c-BN, Fe substitutional on B | r2SCAN | dNN(Fe–N) at q = -1: 1.83 angstrom | Fe off-site displacement, q = -1: 0.00 angstrom | dNN(Fe–N) at q = -2: 1.84 angstrom | Fe off-site displacement, q = -2: 0.02 angstrom